Calculated properties

Formula	Space group	Functional	Result
lithium tetrachlorogallate	P2_1/c	DFT (r2SCAN)	atomic volume 25 Å³ per atom
Ba2Cu2LaO7Tl	Pmm2	DFT (r2SCAN)	effective mass of electrons 0.95 mₑ
AuIn2Na	Cmcm	DFT (r2SCAN)	ε1 at 633 nm -8.9; imaginary part of the dielectric function at 633 nm 20
C6H4Br2ClN	P21/c	r2SCAN+rVV10	electron effective mass at 17° from [101] 1.5 mₑ; electron mass parallel to the b-axis 5.8 mₑ; electron effective mass at 2° from [10−1] 6.4 mₑ
Li3Sc2Se6Tm	C2/m	DFT (r2SCAN)	energy spacing of the two uppermost valence bands 0.00 eV
Br6KTlU	P-31c	r2SCAN+U shifted to the HSE06 gap	ordinary index no at 589 nm (E ⊥ c) 1.84; n (E ∥ c, λ = 589 nm) 1.79
CoF5Ga	C2/c	r2SCAN+U	mean Bader effective charge QB of Co 1.60 e; mean Bader effective charge QB of Ga 2.23 e; mean Bader effective charge QB of F -0.77 e
CrTiV	Cmcm	DFT (r2SCAN)	electric field gradient (EFG) Vzz at titanium nuclei -1.28 ×10²¹ V/m²; ηQ(Ti) 0.26; magnitude of CQ(Ti) 7.66 MHz; highest zero-field quadrupole resonance frequency of the Ti nuclei 1.63 MHz; electric field gradient (EFG) Vzz at vanadium nuclei 0.40 ×10²¹ V/m²; ηQ(V) 0.85